DFT results

MnAs (10-10) [P63/mmc] on top of Si3Ge (112) [P-4m2] [diamond structure (110)]
functional: r2SCAN+rVV10
shortest film–substrate distance: 2.35 Å
interface dipole potential: 0.09 eV

Pd7Se4 (010) [P21212] on top of TiO2 (101) [P42/mnm]
functional: r2SCAN+rVV10
shortest film–substrate distance: 2.15 Å
interface dipole potential: -0.11 eV